First-principles data

Q: What does v2-sregTM give for monoclinic C12H12O4 [C2/m] (at a pressure of 4.5 GPa) (remark: doubtful)?
A: The hole mass (harmonic mean over directions) is 1.427 m_e.

Q: What does MACE-MPA-0 (machine-learned potential) give for ZnAlPSe [R3m]?
A: The energy of formation is -0.65 eV per atom.

Q: What does HSE06 give for La2Si2O7 [C2/m]?
A: The energy of formation is -3.31 eV per atom.

Task: estimate the r2SCAN result for WMo3VC5 [Amm2] (-2% uniaxial strain along [001]).
Answer: longest distance from W to its first shell of neighbours 2.186 Å and mean transverse strain 0.484 %

Task: estimate the MACE-MPA-0 (machine-learned potential) result for tetragonal Fe6Co2PtNi [P4mm].
Answer: elastic constant C44 122.0 GPa, Poisson's ratio (Hill average) 0.332, longitudinal speed of sound in a polycrystal 5.544 km/s, transverse speed of sound in a polycrystal 2.779 km/s and elastic Debye temperature 402.9 K

Task: estimate the r2SCAN result for V2Cr4C3N3 [P3m1].
Answer: density of states within about 0.4 eV of the Fermi level 0.376 states/eV per atom, shear modulus (Hill average) 245.0 GPa, Young's modulus (Hill average) 597.6 GPa, elastic constant C11 627.2 GPa, elastic constant C12 207.8 GPa and elastic constant C13 169.6 GPa

Task: estimate the HSE06 result for tetragonal NbMo2SiN2 [P4mm].
Answer: density of states within about 0.2 eV of the Fermi level 0.419 states/eV per atom

Task: estimate the MS-PBEl result for tetragonal Ir3Al [I4/mcm].
Answer: volume 13.8 Å³ per atom

Q: What does PBEsol give for monoclinic CaPbCu4O6 [P21/m]?
A: The energy of formation is -1.04 eV per atom.

Task: estimate the PBEsol result for orthorhombic Ta2Mn3Al [Cmmm] (biaxially strained by +2.4% in the (001) plane, cell otherwise fixed) (remark: doubtful).
Answer: energy relative to the unstrained cell 23.42 meV/atom

Q: What does MACE-MPA-0 (machine-learned potential) give for cubic Pb3GeO [Pm-3m]?
A: The volume is 25.2 Å³ per atom.

Task: estimate the PET-MAD-S 1.6 (machine-learned potential) result for sigma-Ta2Al [P42/mnm] (-0.5% uniaxial strain along [100]).
Answer: volume 16.9 Å³ per atom